Computed values

| compound | symmetry | system | functional | remark | energy of formation [eV/atom] | experiment |
|---|---|---|---|---|---|---|
| Cu2AgTaSe4 | P-42m | - | DFT-PBE | doubtful: it includes the strain energy of another functional's geometry | -0.48 | - |
| In2Al3P2As3 | R3m | - | PBE+D3(BJ) | doubtful: it includes the strain energy of another functional's geometry | -0.33 | - |
| ZrTiSe4 | P2/m | 2D sheet, 1-layer | PBE+D3(BJ) | - | -1.10 | - |
| Ta3Mo2C5 | Immm | - | revPBE | - | -0.36 | - |
| TiRu2IrO8 | P2/m | - | DFT-PBE | - | -1.45 | - |
| Sr2CeSnO6 | P4/mmm | - | MACE-MPA-0 (machine-learned potential) | - | -2.77 | - |
| HfZrS2Se2 | Cm | - | PET-OMAD-S+D3(BJ) (machine-learned potential) | - | -1.51 | - |
| 2H-WTe2 | P6_3/mmc | - | rev-vdW-DF2 | - | -0.02 | WTe2 (Pmn21): formation enthalpy -38 kJ/mol, or -0.131 eV/atom (single crystal, 298.15 K, fluorine combustion calorimetry) |